DFT results

Zr-Cr-Cu-Ir compound Zr6Cr3CuIr2 (space group Cmmm) by SevenNet-0 (machine-learned potential) → energy of formation -0.32 eV/atom
SnZrICl5 (space group P1) by r²SCAN → elastic Debye temperature 126.7 K
ScCuTe2 (space group P-421m) by MACE-MPA-0 (machine-learned potential) (remark: without LO-TO splitting) → top optical phonon 194 cm-1
Mg-Hf-Ni compound MgHfNi4 (space group F-43m) by GGA-PBEsol → lowest optical phonon at the zone centre (negative if imaginary) 114.6 cm⁻¹, electron-phonon coupling constant λ 0.272, electrons' mean free path at 300 K 5.781 nm
KAsS2 (space group P-3m1) by BEEF-vdW → lowest optical phonon at the zone centre (negative if imaginary) -76.25 cm⁻¹
Rb3K3TeS2Se3 (space group R3), +1.5% uniaxial strain along [1-100] by GGA-PBEsol → energy relative to the unstrained cell 0.533 meV/atom, uniaxial stress, positive in tension 0.323 GPa
pyrite-type SiN2, +2% uniaxial strain along [111], other dimensions held by r²SCAN → mean distance to the nearest neighbour 1.619 Å, shortest distance from N to its first shell of neighbours 1.476 Å, longest distance from N to its first shell of neighbours 1.485 Å
Ir-Cu compound IrCu (space group R-3m) by GGA-PBEsol → volume 13.0 Å³/atom
AgNi2Ga (space group P4/mmm) by optB88-vdW → energy of formation -0.05 eV/atom
Al2PSb (space group R3m), at 1 GPa by HSE → theoretical band gap 0.92 eV
BiAuOSe (space group Cmme) by GGA-PBEsol → theoretical band gap 0.00 eV
monoclinic Ba2BiTaO6, +2% uniaxial strain along [001] by GGA-PBEsol → volume 15.6 Å³/atom
CsBiTe2 (cesium bismuth telluride) (space group R-3m) by GGA-PBEsol → bulk modulus 27 GPa
TaRuN2 (tantalum ruthenium nitride) (space group P321) by HSE → volume 10.9 Å³/atom
CsSrCO3F (space group P-6m2), +1.5% biaxial strain in the (11-20) plane, other dimensions held by DD-RSH-CAM → theoretical smallest direct gap 9.000 eV
Al3GaN2AsP (space group Cm) by DFT-LDA (remark: doubtful: it includes the strain energy of another functional's geometry) → energy of formation -0.67 eV/atom
Al6PAs2Sb3 (space group P3m1) by GGA-PBEsol → shear modulus (Hill average) 32.39 GPa, Young's modulus (Hill average) 82.85 GPa, elastic constant C11 109.2 GPa, elastic constant C12 42.18 GPa, elastic constant C13 32.29 GPa
ZrNbTi2N4 (zirconium niobium titanium nitride) (space group Pmm2) by PET-OMat-S (machine-learned potential) → volume 10.6 Å³/atom
Mg-Ca-Pt compound MgCa2Pt2 (space group Immm) by revTPSS → volume 21.8 Å³/atom
Ti-W-Zn compound TiWZn4 (space group P4/mmm) by r²SCAN (remark: doubtful) → phonon-limited resistivity at 300 K 14.4 μΩ cm
CaAg4Sb2 (calcium silver antimonide) (space group R-3m) by r²SCAN (remark: without LO-TO splitting) → top optical phonon 161 cm-1
Li4Sr3Sn2N6 (space group C2/m) by r²SCAN → energy of formation -0.56 eV/atom
Ca-Ag-Bi compound CaAgBi (space group F-43m) by M05-2X → theoretical smallest direct gap 1.908 eV
Ba-La-Au-Sn compound BaLaAu2Sn2 (space group P-3m1), +1.5% uniaxial strain along [0001] by TPSS → volume 28.7 Å³/atom